First-principles data

Compound & Symmetry & Method & Result \\
\hline
(103) Y2HfN3 surface & #71 & r²SCAN & work function 1.57 eV \\
HfZr5N3 & #65 & r²SCAN & volume 16.0 Å³ per atom \\